Simulation summary

BiAlO3 (R3m) was studied in HSE06@PBE, where its calculated band gap equals 3.9 eV.
Within MEAM (force field), beta-TiPt (P = 9 GPa) (remark: without LO-TO splitting) is found to have a highest zone-center phonon frequency of 282 cm⁻¹.